We ran r²SCAN on K2Cu2SeTe [P4mm] (remark: doubtful) and found that its hole conductivity effective mass (directional harmonic mean) is 0.472 m0.
We ran LDA+SOC on 1T-platinum diselenide and found that its electronic DOS in a window of about ±0.2 eV centered on the Fermi energy is 0.253 states/eV per atom.
We ran LDA on Hf3Zr4Ge [Pmm2] and found that its electronic DOS in a window of about ±0.2 eV centered on the Fermi energy is 1.018 states/eV per atom.
We ran GGA-PBEsol on SnHfSi2O8 [Pm] and found that its mean Hf-site bond distance (CN = 6) is 2.043 Å.
When PtCoOSe [R3m] is calculated with GGA-PBE, the mean atomic volume is 14.3 Å³/atom.
We ran PET-OMat-S (machine-learned potential) on HfSnS4 [Pc] (remark: without LO-TO splitting) and found that its highest optical phonon frequency at Γ is 343 cm-1.
When Ag2ZnPbS4 [I-42m] is calculated with GGA-PBE (remark: doubtful), the electronic DOS in a window of about ±0.2 eV centered on the Fermi energy is 0.251 states/eV per atom.
We ran r2SCAN+rVV10 on half-Heusler ScPdSb [F-43m] (biaxial ε_∥ = +2.25%, (110) plane) and found that its lowest optical-branch frequency at the BZ center (negative for an imaginary mode) is 156.3 cm-1.
When HfZr3Si4 [Pm] is calculated with GGA-PBE, the mean atomic volume is 17.6 Å³/atom.
When CuPt-ordered InGaSb2 [R3m] is calculated with GGA-PBE, the mean atomic volume is 33.2 Å³/atom.
When Cu8O2SeS [F-43m] (biaxial ε_∥ = -2%, (001) plane) is calculated with PET-OMat-S (machine-learned potential), the strain energy is -0.779 meV atom⁻¹ and the mean in-plane stress σ_∥ (positive = tensile) is 0.174 GPa.
When Co2IrPd2Si5 [P4mm] is calculated with GGA-PBEsol, the electronic DOS in a window of about ±0.2 eV centered on the Fermi energy is 0.576 states/eV per atom.